| compound | case | theory | remark | result |
|---|---|---|---|---|
| amorphous In-Ga-Zn oxide (In:Ga:Zn = 10:1:1) | O atom (of a hydroxyl; neighbours In at 2.24 Å (which has 5 O), In at 2.29 Å (6 O), In at 2.34 Å (6 O); H at 0.974 Å; 0.97 Å from the defect) at interstitial H (charge +1; as a hydroxyl; nearest metals In at 2.6 Å, In at 2.7 Å, In at 2.8 Å, Ga at 3.0 Å and In at 3.2 Å) | r2SCAN | such values missed their lab check; a learned potential made the glass | ¹⁷O QCC (C_Q) -5.97 MHz; asymmetry parameter η of the electric field gradient tensor 0.47 |
| a-InGaZnO₄ (cooling rate 3 K/ps) | O atom (bonded to 1 In, 1 Ga and 2 Zn; 2.57 Å from the defect) at interstitial H (charge -1; as H on metal; nearest metals Zn at 1.8 Å, Zn at 2.0 Å, Ga at 2.0 Å, Ga at 2.8 Å and Zn at 3.1 Å) | LAK on r2SCAN geometries | such values missed their lab check; a learned potential made the glass; usually not the lowest form at this charge | ¹⁷O QCC (C_Q) -1.54 MHz |
| amorphous In-Ga-Zn oxide (In:Ga:Zn = 3:2:1) | O atom (bonded to 2 In, 1 Ga and 1 Zn at 1.88 to 2.58 Å), defect-free, quenched sample 1 | HSE06 on r2SCAN geometries | such values missed their lab check; a learned potential made the glass; the sign means little, as η is near 1 | ¹⁷O QCC (C_Q) 2.65 MHz |
| amorphous In-Ga-Zn oxide (In:Ga:Zn = 2:1:2) | O atom (bonded to 2 In, 1 Ga and 1 Zn; to 2 In and 2 Zn without the defect; 3.59 Å from the defect) at interstitial H (charge +1; as a hydroxyl; nearest metals Ga at 2.3 Å, Zn at 2.4 Å, Ga at 2.5 Å, Ga at 2.9 Å and In at 3.3 Å) | r2SCAN | such values missed their lab check; a learned potential made the glass; includes a lasting rearrangement of the glass | ¹⁷O QCC (C_Q) 3.58 MHz; asymmetry parameter η of the electric field gradient tensor 0.15 |
| amorphous oxide of Ga and Zn in the atomic ratio 2:1 | O atom (bonded to 2 Ga and 1 Zn; 2.94 Å from the defect) at an O vacancy holding one H (charge +1; as H on metal; the missing O was bonded to 2 Ga and 1 Zn; nearest metals Ga at 1.8 Å, Zn at 2.0 Å, Ga at 2.5 Å, Zn at 3.1 Å and Ga at 3.3 Å) | r2SCAN | such values missed their lab check; a learned potential made the glass | ¹⁷O QCC (C_Q) 6.00 MHz; asymmetry parameter η of the electric field gradient tensor 0.19 |
| amorphous multicomponent oxide with In, Ga and Zn cations in a mole ratio of 5:1:6 | O atom (bonded to 4 In; 2.62 Å from the defect) at an O vacancy (charge 0; the missing O was bonded to 4 In; nearest metals In at 1.5 Å, In at 2.1 Å, In at 2.2 Å, In at 2.6 Å and Zn at 3.7 Å) | r2SCAN | such values missed their lab check; a learned potential made the glass | ¹⁷O QCC (C_Q) 2.93 MHz; asymmetry parameter η of the electric field gradient tensor 0.78 |
| amorphous oxide of Ga and Zn in the atomic ratio 1:1 | O atom (bonded to 1 Ga and 2 Zn at 1.84 to 2.00 Å), pristine, quenched model 1 | r2SCAN | such values missed their lab check; a learned potential made the glass | ¹⁷O QCC (C_Q) 5.34 MHz; asymmetry parameter η of the electric field gradient tensor 0.42 |
| amorphous In-Ga-Zn oxide (In:Ga:Zn = 1:1:4) | O atom (bonded to 1 In and 3 Zn; 3.14 Å from the defect) at interstitial H (charge -1; as H on metal; nearest metals In at 1.8 Å, In at 2.0 Å, Zn at 3.0 Å, Zn at 3.0 Å and Zn at 3.2 Å) | LAK on r2SCAN geometries | such values missed their lab check; a learned potential made the glass; usually not the lowest form at this charge; includes a lasting rearrangement of the glass | ¹⁷O QCC (C_Q) 1.70 MHz |
| amorphous In-Ga-Zn oxide (In:Ga:Zn = 3:1:2) | O atom (neighbours In at 2.12 Å (which has 4 O), In at 2.17 Å (5 O), Zn at 2.18 Å (4 O), In at 2.22 Å (5 O); 2.54 Å from the defect) at interstitial H (charge -1; as H on metal; nearest metals Zn at 1.8 Å, In at 1.8 Å, Ga at 2.3 Å, Zn at 2.6 Å and In at 3.5 Å) | LAK on r2SCAN geometries | such values missed their lab check; a learned potential made the glass; usually not the lowest form at this charge | ¹⁷O QCC (C_Q) -2.80 MHz; asymmetry parameter η of the electric field gradient tensor 0.21 |
| amorphous In-Ga oxide (In:Ga = 2:1) | O atom (bonded to 2 In and 2 Ga; 3.28 Å from the defect) at interstitial H (charge +1; as a hydroxyl; nearest metals Ga at 2.3 Å, Ga at 2.5 Å, In at 2.7 Å, In at 3.1 Å and In at 3.3 Å) | r2SCAN | such values missed their lab check; a learned potential made the glass; includes a lasting rearrangement of the glass | ¹⁷O QCC (C_Q) 2.75 MHz; asymmetry parameter η of the electric field gradient tensor 0.47 |
| amorphous oxide of In and Zn in the atomic ratio 1:3 | O atom (bonded to 4 Zn; 3.63 Å from the defect) at an O vacancy (charge +2; the missing O was bonded to 1 In and 3 Zn; nearest metals Zn at 1.9 Å, In at 2.6 Å, Zn at 2.7 Å, Zn at 2.7 Å and Zn at 3.1 Å) | HSE06 on r2SCAN geometries | such values missed their lab check; a learned potential made the glass | ¹⁷O QCC (C_Q) -2.38 MHz |
| amorphous Ga2O3 | O atom (bonded to 3 Ga; 2.66 Å from the defect) (the higher in coupling of 2 such) at an O vacancy holding one H (charge +1; as H on metal; the missing O was bonded to 3 Ga; nearest metals Ga at 1.7 Å, Ga at 1.9 Å, Ga at 2.5 Å, Ga at 3.1 Å and Ga at 3.5 Å) | r2SCAN | such values missed their lab check; a learned potential made the glass | ¹⁷O QCC (C_Q) 4.68 MHz; asymmetry parameter η of the electric field gradient tensor 0.52 |
| amorphous In₂O₃ (a-In₂O₃) | O atom (bonded to 3 In; 3.55 Å from the defect) at interstitial H (charge +1; as a hydroxyl; nearest metals In at 2.6 Å, In at 2.7 Å, In at 2.8 Å, In at 2.9 Å and In at 3.1 Å) | LAK on r2SCAN geometries | such values missed their lab check; a learned potential made the glass | ¹⁷O QCC (C_Q) 5.15 MHz |
| amorphous oxide of In and Ga in the atomic ratio 1:1 | O atom (bonded to 3 In and 1 Ga; 3.24 Å from the defect) at an O vacancy holding one H (charge -1; as H on metal; the missing O was bonded to 3 In; nearest metals In at 1.7 Å, In at 1.9 Å, In at 2.4 Å, Ga at 3.4 Å and In at 3.4 Å) | r2SCAN | such values missed their lab check; a learned potential made the glass; metals trap two of the electrons, and in HSE06 such forms are almost never as stable as charge +1 | ¹⁷O QCC (C_Q) 1.23 MHz; asymmetry parameter η of the electric field gradient tensor 0.59 |
| amorphous In-Ga-Zn oxide (In:Ga:Zn = 2:1:1) | O atom (bonded to 2 In, 1 Ga and 1 Zn at 1.84 to 2.25 Å), defect-free, quenched sample 2 | r2SCAN with semicore states | such values missed their lab check; a learned potential made the glass; the sign means little, as η is near 1 | ¹⁷O QCC (C_Q) -3.01 MHz |
| amorphous oxide of Ga and Zn in the atomic ratio 1:2 | O atom (neighbours Ga at 1.81 Å (which has 4 O), Zn at 1.97 Å (4 O), Zn at 2.00 Å (4 O); 2.54 Å from the defect) at interstitial H (charge -1; as H on metal; nearest metals Ga at 1.5 Å, Zn at 2.2 Å, Zn at 2.3 Å, Zn at 2.9 Å and Zn at 3.4 Å) | r2SCAN | such values missed their lab check; a learned potential made the glass; usually not the lowest form at this charge | ¹⁷O QCC (C_Q) -4.13 MHz; asymmetry parameter η of the electric field gradient tensor 0.78 |
| amorphous oxide of In and Ga in the atomic ratio 3:1 | O atom (bonded to 2 In and 1 Ga; 3.58 Å from the defect) at interstitial H (charge -1; as a hydroxyl; nearest metals In at 2.6 Å, In at 2.8 Å, In at 2.8 Å, In at 2.9 Å and Ga at 3.0 Å) | LAK on r2SCAN geometries | such values missed their lab check; a learned potential made the glass; the structure isn't a minimum in HSE06; it may ionize in a larger cell; metals trap two of the electrons, and in HSE06 such forms are almost never as stable as charge +1; includes a lasting rearrangement of the glass | ¹⁷O QCC (C_Q) 4.97 MHz |
| amorphous multicomponent oxide with In, Ga and Zn cations in a mole ratio of 4:2:3 | O atom (bonded to 2 In and 1 Ga at 1.87 to 2.14 Å), pristine, quenched model 2 | LAK on r2SCAN geometries | such values missed their lab check; a learned potential made the glass; the sign means little, as η is near 1 | ¹⁷O QCC (C_Q) -3.96 MHz |
| amorphous In-Ga-Zn oxide (In:Ga:Zn = 2:3:1) | O atom (bonded to 3 Ga; 2.94 Å from the defect) at interstitial H (charge -1; as H on metal; nearest metals Ga at 1.5 Å, Ga at 1.9 Å, Ga at 3.1 Å, Ga at 3.6 Å and In at 3.8 Å) | r2SCAN | such values missed their lab check; a learned potential made the glass; usually not the lowest form at this charge; includes a lasting rearrangement of the glass | ¹⁷O QCC (C_Q) 6.91 MHz; asymmetry parameter η of the electric field gradient tensor 0.50 |
| amorphous multicomponent oxide with In, Ga and Zn cations in a mole ratio of 4:1:1 | O atom (bonded to 4 In; 3.78 Å from the defect) at interstitial H (charge +1; as a hydroxyl; nearest metals In at 2.7 Å, In at 2.7 Å, In at 2.8 Å, In at 3.0 Å and In at 3.1 Å) | LAK on r2SCAN geometries | such values missed their lab check; a learned potential made the glass; the structure isn't a minimum in HSE06; includes a lasting rearrangement of the glass | ¹⁷O QCC (C_Q) -1.13 MHz |
| amorphous oxide of In and Zn in the atomic ratio 1:1 | O atom (bonded to 2 In and 2 Zn at 2.09 to 2.13 Å), pristine, quenched model 3 | LAK on r2SCAN geometries | such values missed their lab check; a learned potential made the glass | ¹⁷O QCC (C_Q) 2.99 MHz |
| amorphous multicomponent oxide with In, Ga and Zn cations in a mole ratio of 1:4:1 | O atom (bonded to 1 In and 2 Ga at 1.83 to 2.14 Å) (the 3rd highest in coupling of 3 such), pristine, quenched model 2 | LAK on r2SCAN geometries | such values missed their lab check; a learned potential made the glass | ¹⁷O QCC (C_Q) 4.75 MHz |
| amorphous multicomponent oxide with In, Ga and Zn cations in a mole ratio of 1:3:6 | O atom (bonded to 2 In and 1 Zn; 2.43 Å from the defect) at an O vacancy holding one H (charge -1; as H on metal; the missing O was bonded to 2 In, 1 Ga and 1 Zn; nearest metals In at 2.0 Å, Zn at 2.0 Å, Ga at 2.5 Å, In at 2.6 Å and Zn at 3.1 Å) | LAK on r2SCAN geometries | such values missed their lab check; a learned potential made the glass; the structure isn't a minimum in HSE06; metals trap two of the electrons, and in HSE06 such forms are almost never as stable as charge +1; includes a lasting rearrangement of the glass | ¹⁷O QCC (C_Q) 3.10 MHz |
| amorphous multicomponent oxide with In, Ga and Zn cations in a mole ratio of 3:1:1 | O atom (bonded to 2 In and 1 Ga; 3.40 Å from the defect) at an O vacancy holding one H (charge +1; as H on metal; the missing O was bonded to 2 In and 1 Zn; nearest metals In at 1.9 Å, In at 2.2 Å, Zn at 3.0 Å, Ga at 3.2 Å and In at 3.7 Å) | HSE06 on r2SCAN geometries | such values missed their lab check; a learned potential made the glass; includes a lasting rearrangement of the glass | ¹⁷O QCC (C_Q) 4.84 MHz |